## D019 Ir3Mo
HISS results
minimum optical phonon frequency ω_min at the Γ point (imaginary modes negative): 108.5 cm^-1

## chalcopyrite SnCdAs2, +1.6% biaxial strain in the (110) plane
LDA results
minimum optical phonon frequency ω_min at the Γ point (imaginary modes negative): 46.26 cm^-1

## GaIn2P2As (I-4m2, no. 119), +3% biaxial strain in the (001) plane
PBEsol results
minimum optical phonon frequency ω_min at the Γ point (imaginary modes negative): 57.61 cm^-1
mean phonon thermal conductivity κph at a temperature of 300 K: 18.47 W/(m·K)
300 K lattice thermal conductivity (LTC) transverse to the c axis: 21.09 W/(m·K)
mean κ_lat of the monoisotopic crystal at T = 300 K: 18.61 W/(m·K)

## LaHS2 (P21/m), -3% uniaxial strain along [100]
PET-MAD-S 1.6 (machine-learned potential) results
minimum optical phonon frequency ω_min at the Γ point (imaginary modes negative): 40.17 cm^-1

## BAl3N2P2 (P3m1, no. 156)
HSE06 results
minimum optical phonon frequency ω_min at the Γ point (imaginary modes negative): -393.2 cm^-1

## MoTa4Ti (C2/m, no. 12), +0.75% uniaxial strain along [100]
PET-OMat-S (machine-learned potential) results
minimum optical phonon frequency ω_min at the Γ point (imaginary modes negative): 96.60 cm^-1

## In2Zn3O6 (R3m, no. 160), -1.5% biaxial strain in the (0001) plane
PBEsol results
minimum optical phonon frequency ω_min at the Γ point (imaginary modes negative): 50.66 cm^-1

## B19 IrW (Pmma, no. 51), -2.25% biaxial strain in the (010) plane, other dimensions held
SevenNet-0 (machine-learned potential) results
minimum optical phonon frequency ω_min at the Γ point (imaginary modes negative): 71.28 cm^-1

## Ag3Cd (Pm-3m)
PBEsol+SOC results
minimum optical phonon frequency ω_min at the Γ point (imaginary modes negative): 107.5 cm^-1

## InGeTe2 (R-3m)
r2SCAN results
minimum optical phonon frequency ω_min at the Γ point (imaginary modes negative): 40.86 cm^-1

## AlCuMg (I4mm, no. 107)
HSE12s results
minimum optical phonon frequency ω_min at the Γ point (imaginary modes negative): 175.1 cm^-1

## Na2CdSiSe2Te2 (C2), on the lattice of Ag2CdSiSe2Te2
r2SCAN results
minimum optical phonon frequency ω_min at the Γ point (imaginary modes negative): 28.29 cm^-1

## AlSr2AsO6 (Fm-3m, no. 225)
r2SCAN results
minimum optical phonon frequency ω_min at the Γ point (imaginary modes negative): 131.7 cm^-1
mean high-frequency relative permittivity: 3.790
isotropically averaged refractive index n(λ → ∞): 1.947
extraordinary minus ordinary refractive index: 0.000

## Ga2CuLiSe2S2 (C2, no. 5), -2.4% biaxial strain in the (010) plane
PET-OMat-S+D3(BJ) (machine-learned potential) results
minimum optical phonon frequency ω_min at the Γ point (imaginary modes negative): 65.27 cm^-1

## NbP2 (C2/m, no. 12), +1% biaxial strain in the (001) plane, other dimensions held
r2SCAN results
minimum optical phonon frequency ω_min at the Γ point (imaginary modes negative): 171.0 cm^-1

## AlHfSi (P3212, no. 153)
N12 results
minimum optical phonon frequency ω_min at the Γ point (imaginary modes negative): 75.36 cm^-1